Task: estimate the r2SCAN result for an O atom (bonded to 2 In, 1 Ga and 1 Zn; 3.74 Å from the defect) at an O vacancy (charge +2; the missing O was bonded to 1 In, 1 Ga and 2 Zn; nearest metals Ga at 2.0 Å, Zn at 2.1 Å, Zn at 2.2 Å, In at 2.4 Å and Ga at 3.5 Å) in non-crystalline InGaZnO$_4$ (remark: not checked against measurements; a learned potential made the glass; without the cell's charged background, about 0.2 eV higher per unit of positive charge; with the core hole its sign may differ).
Answer: O 1s binding energy shift in the initial-state approximation, relative to the O mean in the pristine film 0.42 eV and defect-induced initial-state shift in the O 1s binding energy of the same atom 0.41 eV